{"compound": "Y3ScSi2", "space_group": "Immm", "method": "r2SCAN meta-GGA", "interband imaginary permittivity ε″ at 0.5 eV": 28, "interband imaginary permittivity ε″ at 0.75 eV": 18, "interband imaginary permittivity ε″ at 1 eV": 15, "interband imaginary permittivity ε″ at 1.25 eV": 14, "interband imaginary permittivity ε″ at 1.5 eV": 18, "interband imaginary permittivity ε″ at 2 eV": 19}